We ran r2SCAN meta-GGA on the beryllium-selenium pair (Be_{Ga}–Se_{As}) in cubic AsGa (charge 0) (remark: such values missed their lab check, which had only other elements; one k-point can split like atoms by about 0.3 eV) and found that its initial-state Ga 2p binding-energy shift from the perfect crystal (mean over 3 atoms 3.2 Å from the defect's centre) is 0.40 eV, its initial-state Ga 2p binding-energy shift from the perfect crystal (mean over 5 atoms 4.1 Å from the defect's centre) is -0.04 eV and its initial-state Ga 2p binding-energy shift from the perfect crystal (mean over 3 atoms 4.9 Å from the defect's centre) is -0.06 eV.
When Te on P's site next to a vacancy of P in zinc-blende GaP (F-43m) (charge +2) is calculated with r2SCAN meta-GGA (remark: such values missed their lab check, which had only other elements; one k-point can split like atoms by about 0.3 eV), the initial-state Ga 2p binding-energy shift from the perfect crystal (one atom 4.4 Å from the defect's centre) is 0.76 eV, the initial-state P 2p binding-energy shift from the perfect crystal (mean over 2 atoms 5.0 Å from the defect's centre) is 0.41 eV, the initial-state P 2p binding-energy shift from the perfect crystal (one atom 5.1 Å from the defect's centre) is 0.69 eV and the initial-state P 2p binding-energy shift from the perfect crystal (one atom 5.5 Å from the defect's centre) is 0.59 eV.
We ran r2SCAN meta-GGA on the indium-lithium pair (In_{Ga}–Liᵢ) in β-Ga₂O₃ (charge +1, on the Ga site with 6 O at 1.94 to 2.07 Å) (remark: such values missed their lab check, which had only other elements) and found that its initial-state Ga 2p binding-energy shift from the perfect crystal (one atom 2.0 Å from the defect's centre) is 0.68 eV, its initial-state Ga 2p binding-energy shift from the perfect crystal (one atom 2.4 Å from the defect's centre) is 0.50 eV, its initial-state Ga 2p binding-energy shift from the perfect crystal (one atom 3.2 Å from the defect's centre) is 0.61 eV and its initial-state Ga 2p binding-energy shift from the perfect crystal (one atom 3.8 Å from the defect's centre) is 0.52 eV.